PET-OMat-S (machine-learned potential) run on NaSbSe2 (R-3m) finished: shear modulus (Hill average) = 20.12 GPa, Young's modulus (Hill average) = 50.86 GPa, elastic constant C11 = 72.29 GPa, elastic constant C12 = 21.60 GPa, elastic constant C13 = 22.27 GPa, elastic constant C33 = 50.59 GPa
r2SCAN meta-GGA run on Ti3WN6 (Cmc21), using the Zr3WN6 cell parameters finished: hole mass (harmonic mean over directions) = 1.586 m_e
TPSS run on Ta4CoRh (F-43m) (remark: not the ground state; doubtful: it includes the strain energy of another functional's geometry) finished: energy of formation = 0.57 eV per atom
MACE-MPA-0 (machine-learned potential) run on LaRuPbSi (P21/m) (remark: without LO-TO splitting) finished: top optical phonon = 361 cm⁻¹
r2SCAN meta-GGA run on MgHgZn8Se6Te4 (C2) finished: calculated band gap = 1.27 eV
PBE0@PBE run on MgCd7O8 (Cm) finished: calculated band gap = 1.98 eV
vdW-DF-cx run on La4GeAsSe2 (Cmmm) (remark: doubtful: it includes the strain energy of another functional's geometry) finished: energy relative to the P2/m order = 4.512 meV/atom
DFT (PBEsol) run on ScNi2Ga (Cmcm) finished: density = 6.906 g/cm³, mean distance to the nearest neighbour = 2.480 Å, lattice constant a = 3.477 Å, lattice constant b = 9.722 Å, lattice constant c = 6.603 Å, mean distance from the Ni site to its 9 nearest neighbours = 2.606 Å
DFT-LDA run on FeCo4Pt (F-43m), using the NbCo4Pt cell parameters finished: density of states within about 0.2 eV of the Fermi level = 1.415 states/eV per atom, spin polarisation near the Fermi level = -78.78 %, largest spin moment on one atom = 2.777 μB
SG4 run on Ba2Pb4HfO8 (I4/mmm), at p = 9 GPa finished: volume = 17.0 Å³ per atom
MGGAC run on HfAl2F8 (C2/m) (remark: doubtful) finished: mean electron mass = 9.12 electron masses
PET-OMat-S (machine-learned potential) run on Ba6MgHg (I4/mmm) finished: volume = 52.1 Å³ per atom
HSE06 hybrid DFT run on Mg8SeTe7 (Fmm2), -0.75% biaxial strain in the (100) plane finished: volume = 32.4 Å³ per atom
BEEF-vdW run on Sr6ZnIn (Cmmm) finished: calculated band gap = 0.00 eV
HSE06+D3 run on HfSn3S6Se2 (P3m1), +1.5% equibiaxial strain in (10-10) finished: calculated band gap = 1.13 eV
HSE06 hybrid DFT run on MnGa4 (Im-3m), +2% equibiaxial strain in (110) (remark: not the ground state) finished: net moment = 0.19 μB per atom